First-principles data

Within Boltzmann equation in r²SCAN, tetragonal ordered Mg0.75Zn0.25Se in I-42m (temperature: 300, grain: 20) is found to have a κl,avg (300 K, phonon BTE, r2SCAN) of 14.88 W/m-K, a minimum principal component of κph(300 K) from the BTE at the r²SCAN level of 14.52 W/m-K, a κL anisotropy (max/min) at 300 K from the r²SCAN phonon BTE of 1.04, a ⟨Γ/ω⟩ (phonon BTE, r2SCAN, 300 K) of 0.76 %, a wave-like tunneling fraction of the lattice thermal conductivity at 300 K from the Boltzmann transport equation with r2SCAN of 0.77 % and an average lattice thermal conductivity at 300 K for a grain size of 20 nm (r2SCAN) of 3.25 W/m-K. NaCl-type strontium monoxide (temperature: 300) was studied in Boltzmann equation in r²SCAN, where its κl,avg (300 K, phonon BTE, r2SCAN) equals 13.35 W/m-K, its minimum principal component of κph(300 K) from the BTE at the r²SCAN level equals 13.35 W/m-K, its κL anisotropy (max/min) at 300 K from the r²SCAN phonon BTE equals 1.00, its mean relative phonon linewidth at 300 K (r2SCAN) equals 2.9 % and its off-diagonal share of κ_lat at 300 K with the r2SCAN meta-GGA equals 0.83 %. In experiments on it, the thermal conductivity is 10 W/(m K) (ceramic, 298 K). monoclinic Al2Te6Zn3 in C2 (temperature: 300) was studied in Boltzmann equation in r²SCAN+rVV10, where its κl,avg (300 K, phonon BTE, r2SCAN) equals 5.97 W/m-K, its minimum principal component of κph(300 K) from the BTE at the r²SCAN level equals 5.18 W/m-K, its κL anisotropy (max/min) at 300 K from the r²SCAN phonon BTE equals 1.25, its ⟨Γ/ω⟩ (phonon BTE, r2SCAN, 300 K) equals 0.90 % and its wave-like tunneling fraction of the lattice thermal conductivity at 300 K from the Boltzmann transport equation with r2SCAN equals 1.09 %. ScHfSbO6 in P312 (temperature: 300, grain: 20) was studied in Boltzmann equation in r²SCAN, where its κl,avg (300 K, phonon BTE, r2SCAN) equals 7.15 W/m-K, its minimum principal component of κph(300 K) from the BTE at the r²SCAN level equals 6.55 W/m-K, its κL anisotropy (max/min) at 300 K from the r²SCAN phonon BTE equals 1.14, its ⟨Γ/ω⟩ (phonon BTE, r2SCAN, 300 K) equals 1.54 %, its wave-like tunneling fraction of the lattice thermal conductivity at 300 K from the Boltzmann transport equation with r2SCAN equals 3.56 % and its average lattice thermal conductivity at 300 K for a grain size of 20 nm (r2SCAN) equals 2.99 W/m-K. Within Boltzmann equation in r²SCAN, orthorhombic CdLu2O4 in Pnma (temperature: 300) is found to have a κl,avg (300 K, phonon BTE, r2SCAN) of 1.61 W/m-K, a minimum principal component of κph(300 K) from the BTE at the r²SCAN level of 0.92 W/m-K, a κL anisotropy (max/min) at 300 K from the r²SCAN phonon BTE of 2.94, a mean relative phonon linewidth at 300 K (r2SCAN) of 6.5 % and an off-diagonal share of κ_lat at 300 K with the r2SCAN meta-GGA of 36.19 %. Within Boltzmann equation in r²SCAN, chalcopyrite silver aluminum ditelluride (temperature: 300) is found to have a κl,avg (300 K, phonon BTE, r2SCAN) of 1.64 W/m-K, a minimum principal component of κph(300 K) from the BTE at the r²SCAN level of 1.59 W/m-K, a κL anisotropy (max/min) at 300 K from the r²SCAN phonon BTE of 1.04, a ⟨Γ/ω⟩ (phonon BTE, r2SCAN, 300 K) of 2.55 % and a wave-like tunneling fraction of the lattice thermal conductivity at 300 K from the Boltzmann transport equation with r2SCAN of 4.90 %. Within Boltzmann equation in r²SCAN+rVV10, tetragonal ordered CdSe0.5S0.5 in I-42d (temperature: 300) is found to have a κl,avg (300 K, phonon BTE, r2SCAN) of 5.91 W/m-K, a minimum principal component of κph(300 K) from the BTE at the r²SCAN level of 5.90 W/m-K, a κL anisotropy (max/min) at 300 K from the r²SCAN phonon BTE of 1.01, a ⟨Γ/ω⟩ (phonon BTE, r2SCAN, 300 K) of 2.05 % and a wave-like tunneling fraction of the lattice thermal conductivity at 300 K from the Boltzmann transport equation with r2SCAN of 2.15 %. Mg5Te4S in I-4 (temperature: 300) was studied in Boltzmann equation in r²SCAN+rVV10, where its κl,avg (300 K, phonon BTE, r2SCAN) equals 7.76 W/m-K, its minimum principal component of κph(300 K) from the BTE at the r²SCAN level equals 7.03 W/m-K, its κL anisotropy (max/min) at 300 K from the r²SCAN phonon BTE equals 1.16, its ⟨Γ/ω⟩ (phonon BTE, r2SCAN, 300 K) equals 0.90 % and its wave-like tunneling fraction of the lattice thermal conductivity at 300 K from the Boltzmann transport equation with r2SCAN equals 1.00 %. Within Boltzmann equation in r²SCAN, trigonal CdGaPS in P3m1 (temperature: 300) is found to have a κl,avg (300 K, phonon BTE, r2SCAN) of 20.09 W/m-K, a lowest directional κL at 300 K (r2SCAN) of 18.0 W/m-K, a κL anisotropy (max/min) at 300 K from the r²SCAN phonon BTE of 1.19, a ⟨Γ/ω⟩ (phonon BTE, r2SCAN, 300 K) of 0.80 % and a wave-like tunneling fraction of the lattice thermal conductivity at 300 K from the Boltzmann transport equation with r2SCAN of 0.00 %. Within Boltzmann equation in r²SCAN, orthorhombic Be2MgSe3 in Cmc2_1 (temperature: 300, grain: 20) is found to have a κl,avg (300 K, phonon BTE, r2SCAN) of 20.24 W/m-K, a minimum principal component of κph(300 K) from the BTE at the r²SCAN level of 18.48 W/m-K, a κL anisotropy (max/min) at 300 K from the r²SCAN phonon BTE of 1.15, a ⟨Γ/ω⟩ (phonon BTE, r2SCAN, 300 K) of 0.60 %, a wave-like tunneling fraction of the lattice thermal conductivity at 300 K from the Boltzmann transport equation with r2SCAN of 0.65 % and an average lattice thermal conductivity at 300 K for a grain size of 20 nm (r2SCAN) of 4.11 W/m-K. triclinic Ge3ScTe6 in P-1 (temperature: 300) was studied in Boltzmann equation in r²SCAN+rVV10, where its κl,avg (300 K, phonon BTE, r2SCAN) equals 1.02 W/m-K, its minimum principal component of κph(300 K) from the BTE at the r²SCAN level equals 0.52 W/m-K, its κL anisotropy (max/min) at 300 K from the r²SCAN phonon BTE equals 2.61, its ⟨Γ/ω⟩ (phonon BTE, r2SCAN, 300 K) equals 1.70 % and its wave-like tunneling fraction of the lattice thermal conductivity at 300 K from the Boltzmann transport equation with r2SCAN equals 9.00 %. orthorhombic AgInMg2S4 in Pmn2_1 (temperature: 300) was studied in Boltzmann equation in r²SCAN, where its κl,avg (300 K, phonon BTE, r2SCAN) equals 2.56 W/m-K, its lowest directional κL at 300 K (r2SCAN) equals 2.16 W/m-K, its κL anisotropy (max/min) at 300 K from the r²SCAN phonon BTE equals 1.37, its ⟨Γ/ω⟩ (phonon BTE, r2SCAN, 300 K) equals 2.24 % and its wave-like tunneling fraction of the lattice thermal conductivity at 300 K from the Boltzmann transport equation with r2SCAN equals 5.73 %. Within Boltzmann equation in r²SCAN+rVV10, tetragonal ordered CdTe0.25Se0.75 in I-42m (temperature: 300) is found to have a κl,avg (300 K, phonon BTE, r2SCAN) of 3.86 W/m-K, a minimum principal component of κph(300 K) from the BTE at the r²SCAN level of 3.84 W/m-K, a κL anisotropy (max/min) at 300 K from the r²SCAN phonon BTE of 1.01, a ⟨Γ/ω⟩ (phonon BTE, r2SCAN, 300 K) of 2.94 % and a wave-like tunneling fraction of the lattice thermal conductivity at 300 K from the Boltzmann transport equation with r2SCAN of 3.44 %. tetragonal Be2CuGaSe4 in I-4 (temperature: 300) was studied in Boltzmann equation in r²SCAN, where its κl,avg (300 K, phonon BTE, r2SCAN) equals 14.53 W/m-K, its lowest directional κL at 300 K (r2SCAN) equals 14.36 W/m-K, its ratio of the largest to the smallest principal lattice thermal conductivity at 300 K calculated with r2SCAN equals 1.02, its mean relative phonon linewidth at 300 K (r2SCAN) equals 0.8 % and its wave-like tunneling fraction of the lattice thermal conductivity at 300 K from the Boltzmann transport equation with r2SCAN equals 0.59 %. CuBe2GaTe4 in I-4 (temperature: 300) was studied in Boltzmann equation in r²SCAN+rVV10, where its κl,avg (300 K, phonon BTE, r2SCAN) equals 18.83 W/m-K, its minimum principal component of κph(300 K) from the BTE at the r²SCAN level equals 17.61 W/m-K, its κL anisotropy (max/min) at 300 K from the r²SCAN phonon BTE equals 1.10, its ⟨Γ/ω⟩ (phonon BTE, r2SCAN, 300 K) equals 0.68 % and its wave-like tunneling fraction of the lattice thermal conductivity at 300 K from the Boltzmann transport equation with r2SCAN equals 0.28 %. rhombohedral ordered MgSe0.5S0.5 in R-3m (temperature: 300) was studied in Boltzmann equation in r²SCAN+rVV10, where its κl,avg (300 K, phonon BTE, r2SCAN) equals 6.04 W/m-K, its minimum principal component of κph(300 K) from the BTE at the r²SCAN level equals 6.01 W/m-K, its κL anisotropy (max/min) at 300 K from the r²SCAN phonon BTE equals 1.01, its ⟨Γ/ω⟩ (phonon BTE, r2SCAN, 300 K) equals 2.01 % and its wave-like tunneling fraction of the lattice thermal conductivity at 300 K from the Boltzmann transport equation with r2SCAN equals 3.29 %.